Formula	Space group	Functional	Remark	Result
Rb4Mn7As6	C2	r²SCAN+rVV10	the magnetic order is undecided	maximum atomic magnetic moment μ_max 4.12 μB; magnetic polarization J 0.00 T
Yb2Al3Sn3	Cmmm	r2SCAN	-	theoretical density 7.44 g/cc; Fermi-level density of states 0.48 per eV per atom
K2NiOsO6	Fm-3m	r2SCAN	-	magnetic moment per atom 0.0 μ_B/atom
P2S8	P1	r2SCAN	-	V/N 26 A^3/atom
Fe5Cl12	P2/m	r²SCAN+U+rVV10	-	computed band gap Eg 1.2 eV
La2ScAlO6	I4/m	PBE	-	theoretical density 6.04 g/cc; decomposition energy (negative if stable) 27 meV atom⁻¹; cohesion energy 6.84 eV/atom
Rb4Cu2Fe4O9	P-1	r²SCAN+rVV10	-	V/N 17 A^3/atom
InAlSi2O6	P21	r2SCAN	-	theoretical density 3.04 g/cc; decomposition energy (negative if stable) 38 meV atom⁻¹; cohesion energy 6.00 eV/atom
SrCaPd	F-43m	r2SCAN	-	Bader charge on Pd -2.40 e
YIr2In7	I4/mmm	r2SCAN	-	E_form -0.4 eV/atom
Tl3Bi2O4I3	P4/mmm	r²SCAN+rVV10	-	E_form -1.0 eV/atom
KScS2	R-3m	r2SCAN	-	theoretical density 2.67 g/cc; cohesion energy 4.73 eV/atom
Mn2Ni2N	P4/mmm	r2SCAN	-	maximum atomic magnetic moment μ_max 3.06 μB; magnetic polarization J 0.00 T; abs((N_↑ − N_↓)/(N_↑ + N_↓)) at EF 0.0 %; ferromagnetic stabilization energy relative to the lowest competing magnetic order -9 meV per magnetic atom
Fe2CoRh	P4/mmm	PBE	-	V/N 13 A^3/atom
LiLaH3	Pm-3m	PBE	-	E_form -0.4 eV/atom
CeMn3Rh3As4	P-6m2	r2SCAN	-	V/N 16 A^3/atom